Simulation summary

crystal  space group  case  method  remark  result
In₂GaAl₂P₅  I4̄m2, no. 119  shear strain of +1.5% between the [110] and [001] directions  HSE06  -  theoretical smallest valence-to-conduction band gap at the same k-point 2.212 eV
Sc₃Tl₂InSe₆  C2/m, no. 12  -  PET-MAD-S 1.6 (machine-learned potential)  -  ΔEf -1.44 eV per atom
W₂MoS₃Se₃  Cm, no. 8  -  LDA  doubtful  effective mass of electrons 0.58 m_e
Ba2LuSbO6  Fm-3m  -  r2SCAN  -  theoretical bandgap energy 4.40 eV